Formula  Case  Functional  Bader charge of the reacting Ru atom at the transition state [e]  Bader charge of the reacting C atom at the transition state [e]  Bader charge of the reacting H atom at the transition state [e]
clean Ru(0001) surface  reaction Hf(NMe2)4 → C8H23HfN4* + H* (by C-H scission; Hf(NMe2)4 = tetrakis(dimethylamido)hafnium) at a full inhibitor layer of 3-hexyne (bound by hexyne → C6H9* + ½ H2; 3.2 per nm²), less one molecule per cell,, 1.57 nm² periodic slab model  r2SCAN+rVV10  0.08  0.34  -0.12